Simulation summary

Task: estimate the r²SCAN result for La₂Pb₃ (P-1).
Answer: lowest formation energy of an A_B + B_A antisite defect pair 1.70 eV